Computed values

Task: estimate the r2SCAN+rVV10 result for RbTiSe₃ [P1̄].
Answer: m_h* (18° from c*) 0.50 m_e, effective mass of holes at 10° to the b-axis 1.2 m_e and m*_h (22° off [111̄]) 9.1 m_e

Task: estimate the r2SCAN+rVV10 result for SiC₆N₄H₈F₆ [Cmmm].
Answer: hole mass along the b-axis 0.71 m_e and m*_h,a 2.1 m_e